Computed values

Q: What does GGA-PBE give for In4GaPSb4 [Cm] ((010)-plane biaxial strain: +1%)?
A: The length of lattice vector a is 15.19 Å, the unit-cell parameter b is 4.512 Å, the length of lattice vector c is 11.21 Å, the ρ_calc is 5.216 g/cm3, the average distance from each atom to its closest neighbor is 2.701 Å and the smallest first-neighbour distance of antimony is 2.702 Å.